Calculations on the reaction MoF6 → MoF5* + F* at a full inhibitor layer of pyridine (bound by pyridine → C5H4N* + ½ H2; 4.7 per nm²) on W (110), bare (A = 1.48 nm², P = 10 Pa) with transition-state theory on r2SCAN+rVV10 (remark: not checked against measurements; each molecule is taken to wait as the bound ion; from a constrained structure, not a true saddle; other bonds change too; the adsorbed precursor is ionized, so this holds only at about one per cell; the inhibitors move aside, over an unknown barrier; the product can fall back, so it assumes a further step that takes 1 s; the top may be a constrained point on the way into the layer; with estimated vibrations) yield a log10 of the net rate per site in s⁻¹, ignoring competing reactions (250 °C) of -7.2, a log10 of the net rate per site in s⁻¹, ignoring competing reactions (400 °C) of -5.9 and a log10 of the net rate per site in s⁻¹, ignoring competing reactions (550 °C) of -5.1. Calculations on the reaction OH* + PhCOOH → C7H5O2* + H2O (PhCOOH = benzoic acid) on model SiOCH: methylated a-SiO₂, 2.8 Si-CH₃ nm⁻², 1.4 OH nm⁻² (A = 1.45 nm², P = 10 Pa) with transition-state theory on r2SCAN+rVV10 (remark: this method missed its lab check on sticking probabilities; one patch of a glass that a learned potential made; the slab may have a lower form) yield a log10 of the net rate per site in s⁻¹, ignoring competing reactions (150 °C) of -4.0, a log10 of the net rate per site in s⁻¹, ignoring competing reactions (250 °C) of -3.5, a log10 of the net rate per site in s⁻¹, ignoring competing reactions (350 °C) of -3.2 and a log10 of the net rate per site in s⁻¹, ignoring competing reactions (450 °C) of -2.9. With transition-state theory on r2SCAN+rVV10, we obtain for the reaction O-H* + MoCp2H2 → O-MoH2(C5H5)* + CpH (MoCp2H2 = bis(cyclopentadienyl)dihydridomolybdenum) at a full inhibitor layer of (dimethylamino)trimethylsilane (bound by SiMe3(NMe2) + H* → SiC3H9* + C2H7N; 2.7 per nm²), less one molecule per cell, on amorphous Al₂O₃ with 7.2 OH/nm² (A = 1.11 nm², P = 10 Pa) (remark: not checked against measurements; one patch of a glass that a learned potential made; the slab has a lower form; with estimated vibrations) a log10 of the net rate per site in s⁻¹, ignoring competing reactions (150 °C) of -17.0, a log10 of the net rate per site in s⁻¹, ignoring competing reactions (250 °C) of -13.9 and a log10 of the net rate per site in s⁻¹, ignoring competing reactions (350 °C) of -11.8. With transition-state theory on optB88-vdW//r2SCAN+rVV10, we obtain for the reaction N-H* + MoOF4 → N-MoOF3* + HF on β-Si3N4(0001) with 6.0 OH and 6.0 NH per nm² (1.50 nm² cell, gas at 10 Pa) (remark: r2SCAN+rVV10 missed its lab check on sticking probabilities; a lower path may exist; includes a surface proton's move; other bonds change too; the slab has a lower form; with estimated vibrations) a log10 of the net rate per site in s⁻¹, ignoring competing reactions (150 °C) of -15.8, a log10 of the net rate per site in s⁻¹, ignoring competing reactions (250 °C) of -12.6, a log10 of the net rate per site in s⁻¹, ignoring competing reactions (350 °C) of -10.6 and a log10 of the net rate per site in s⁻¹, ignoring competing reactions (450 °C) of -9.0. Calculations on the reaction Hf(NMe2)4 → HfC8H24N4(H)* (in which the surface's O-H bond parts, with what it took from the surface in brackets; Hf(NMe2)4 = tetrakis(dimethylamido)hafnium) at a full inhibitor layer of trimethoxy(propyl)silane (bound by Si(nPr)(OMe)3 + H* → SiC5H13O2* + CH4O; 2.5 per nm²) on amorphous HfO₂ with 6.7 OH/nm² (A = 1.19 nm², P = 10 Pa) with transition-state theory on ωB97M-V//r2SCAN+rVV10 (remark: not checked against measurements; an unconfirmed saddle; one patch of a glass that a learned potential made; the product can fall back, so it assumes a further step that takes 1 s; with estimated vibrations) yield a log10 of the net rate per site in s⁻¹, ignoring competing reactions (150 °C) of -19.0, a log10 of the net rate per site in s⁻¹, ignoring competing reactions (250 °C) of -19.3 and a log10 of the net rate per site in s⁻¹, ignoring competing reactions (350 °C) of -19.6. Calculations on the reaction ethanedithiol → HS* + C2H4* + HS* (in which further bonds part too; ethanedithiol = 1,2-ethanedithiol) on Cu (111), bare (A = 0.88 nm², P = 10 Pa) with transition-state theory on optB88-vdW//r2SCAN+rVV10 (remark: r2SCAN+rVV10 missed its lab check on sticking probabilities; other bonds change too; with estimated vibrations) yield a log10 of the net rate per site in s⁻¹, ignoring competing reactions (150 °C) of 4.0, a log10 of the net rate per site in s⁻¹, ignoring competing reactions (250 °C) of 3.3, a log10 of the net rate per site in s⁻¹, ignoring competing reactions (350 °C) of 1.0 and a log10 of the net rate per site in s⁻¹, ignoring competing reactions (450 °C) of -1.0. With transition-state theory on r2SCAN+rVV10, we obtain for the reaction C2H5O* → C2H5* + O* at a full inhibitor layer of ethanol (bound by EtOH → C2H5O* + ½ H2; 5.7 per nm²) on bare Ru(0001) (1.57 nm² cell) (remark: this method missed its lab check on layers' densities and losses; the loss may only thin the layer; the product can fall back, so it assumes a further step that takes 1 s; the products may lie far above their lowest places; the reference surface relaxed to a lower form; with estimated vibrations) a log10 of the net rate per site in s⁻¹, ignoring competing reactions (150 °C) of -3.5, a log10 of the net rate per site in s⁻¹, ignoring competing reactions (250 °C) of -2.0, a log10 of the net rate per site in s⁻¹, ignoring competing reactions (350 °C) of -1.8 and a log10 of the net rate per site in s⁻¹, ignoring competing reactions (450 °C) of -1.6. With transition-state theory on r2SCAN+rVV10, we obtain for the reaction MoCl5 → MoCl4* + Cl* at a full inhibitor layer of benzotriazole (bound by benzotriazole → C6H5N3*; 2.0 per nm²), less one molecule per cell, on Mo (110), bare (A = 1.54 nm², P = 10 Pa) (remark: not checked against measurements; an upper limit; other bonds change too; with estimated vibrations) a log10 of the net rate per site in s⁻¹, ignoring competing reactions (250 °C) of 4.1, a log10 of the net rate per site in s⁻¹, ignoring competing reactions (400 °C) of 4.1 and a log10 of the net rate per site in s⁻¹, ignoring competing reactions (550 °C) of 4.0. With transition-state theory on r2SCAN+rVV10, we obtain for the reaction Si(nBu)(OH)3 → C4H11O3Si* + H* (by O-H scission, with the H going to the surface's N; Si(nBu)(OH)3 = butyltrihydroxysilane) on bare TiN(100) (1.16 nm² cell, gas at 10 Pa) (remark: this method missed its lab check on sticking probabilities; the product can fall back, so it assumes a further step that takes 1 s) a log10 of the net rate per site in s⁻¹, ignoring competing reactions (150 °C) of 1.0, a log10 of the net rate per site in s⁻¹, ignoring competing reactions (250 °C) of 1.1, a log10 of the net rate per site in s⁻¹, ignoring competing reactions (350 °C) of 0.6 and a log10 of the net rate per site in s⁻¹, ignoring competing reactions (450 °C) of -1.5.